Computed values

## gas-phase ion-pair formation e⁻ + Zr(NEt2) → Zr⁻ + NEt2⁺ (rearranged) + e⁻
ωB97M-V//ωB97X-D3(BJ) results
remark: not checked against measurements; a ground state's spin is unsure; an atom's spin-orbit lowering may be too small
thermochemical threshold energy at 0 K: 8.17 eV

## clean InP(110) with adsorbed SiH2I2, molecularly adsorbed at 0.68 per nm²
r²SCAN+rVV10 results
remark: at best metastable, as a reacted form is lower in r2SCAN+rVV10
deformation energy of the surface: 0.04 eV
deformation energy of the adsorbate: 0.01 eV
interaction energy of the deformed adsorbate and surface: -0.99 eV
nonlocal dispersion term of the adsorption energy: -0.41 eV
zero-point energy change on adsorption: 0.01 eV
highest harmonic wavenumber of the adsorbate: 2275 cm-1

## Ruddlesden-Popper Ca3Hf2O7, stress-free, space group Cmc21
r²SCAN+rVV10 results
remark: not checked against measurements
mean bond length of Ca: 2.387 Å
shortest bond of Ca: 2.248 Å
effective coordination number of Ca: 5.7
largest displacement of Ca from its ideal site: 0.41 Å
mean bond length of Hf: 2.082 Å
shortest bond of Hf: 2.058 Å

## α-Al2O3 (surface orientation (0001), no adsorbates), ordered monolayer of the alcohol C10H5F17O (R-OH → RO* + H*, R = 1H,1H,2H,2H-perfluorodecyl, H* on a surface anion), Γ = 2.04 molecules nm⁻², 2/cell
rev-vdW-DF2 results
remark: this kind of calculation missed its lab check; such tilts were far too large; a surface atom has sunk, which raises the work function, and another form may be as low
mean tilt of the tails from the surface normal: 55.5 degrees

## gas-phase dissociative ionization e⁻ + (CH2SiH2)2 → C2H7Si2⁺ (SMILES [CH]1[SiH2]C[SiH2]1) (rearranged) + H + 2 e⁻, parent molecule: 1,3-disilacyclobutane
r²SCAN-D4//ωB97X-D3(BJ) results
remark: not checked against measurements
thermochemical threshold energy at 0 K: 10.63 eV

## Mo(N(CH3)2)4 adsorbed on Mo(110) precovered with 11.4 O per nm², 1.75 nm² surface supercell
r²SCAN+rVV10//rev-vdW-DF2 results
remark: the same calculation in rev-vdW-DF2 missed its lab check on clean surfaces; includes a transfer of charge that depends on the cell, and is probably overstated; an adsorbed state may be short-lived; it may split as it lands; the layer has a lower arrangement that the search missed; it binds differently on the clean surface
change in adsorption energy from the clean surface (positive if weaker): 1.95 eV

## dissociation of adsorbed Mo(NH3)F6 into adsorbed Mo(NH3)F5 and F on Mo/N-terminated β-Mo2N(001)
optB88-vdW//rev-vdW-DF2 results
remark: the same calculation in rev-vdW-DF2 missed its lab check; the program warned about an electronic state
activation barrier from the adsorbed reactant: 0.17 eV

## clean Ru(0001) surface, reaction HfCp(NMe2)3 → C11H22HfN3* + H* (by C-H scission; HfCp(NMe2)3 = (cyclopentadienyl)tris(dimethylamido)hafnium) at a full inhibitor layer of trimethylamine (bound by NMe3 → C3H8N* + ½ H2; 3.2 per nm²), 1.57 nm² surface unit cell
r²SCAN+rVV10 results
remark: not checked against measurements; the inhibitors move aside, over an unknown barrier
reaction energy (from the separated reactants to the adsorbed products): 0.10 eV

## amorphous Ga-Zn oxide (Ga:Zn = 1:1), Zn atom (bonded to 4 O; 3.54 Å from the defect) at an O vacancy holding two H (charge +2; as one H on metal and a hydroxyl; the missing O was bonded to 2 Ga and 1 Zn; nearest metals Ga at 1.7 Å, Ga at 2.1 Å, Zn at 2.2 Å, Zn at 3.3 Å and Zn at 3.5 Å)
r2SCAN meta-GGA results
remark: such values missed their lab check; a learned potential made the glass
quadrupole coupling C_Q of ⁶⁷Zn: -26.9 MHz
field-gradient asymmetry η: 0.58

## Al4Ca (space group #139)
r²SCAN+SOC results
remark: not checked against measurements
Fermi surface area summed over both spins: 15.8 Å⁻²
mean Fermi velocity: 8.50 ×10⁵ m/s
density of states at the Fermi level: 0.274 states/(eV atom)

## Si–N scission by HF2⁻(aq) in SiH3-NHSiH3 (H-rich nitride/polysilazane cluster model), 3 additional explicit water molecules, 1 M etchant, associative mechanism
ωB97M-V/C-PCM//B3LYP-D4 results
remark: this method missed its lab check
Gibbs energy of the reactant complex relative to the separated reactants (25 °C): 31.2 kJ/mol
Gibbs energy of the first transition state relative to the separated reactants (Si-F forms and H transfer, 25 °C): 54.4 kJ/mol
Gibbs energy of the intermediate relative to the separated reactants (adduct, 25 °C): 4.8 kJ/mol
Gibbs energy of the product complex relative to the separated reactants (25 °C): -22.3 kJ/mol

## monoclinic HfO2 (space group P21/c), interstitial Ta, net spin 1 μB at charge 0 and 0 μB at charge -1
r2SCAN meta-GGA results
remark: such barriers missed their lab check, and real ones can be far lower
classical capture barrier from the configuration-coordinate curves (electron capture at charge 0): 0.02 eV
Marcus capture barrier (electron capture at charge 0): 0.02 eV